First-principles data

1. LaP2 (Cc): hybrid DFT (HSE06) calculated Eg (direct) 1.31 eV
2. CuAu-I GaAlAs₂: r2SCANh calculated Eg (direct) 2.06 eV, calculated electronic band gap Eg with SOC included 1.85 eV, mass per unit volume 4.51 g/cm^3, ΔE vs. competing phases 5 meV/atom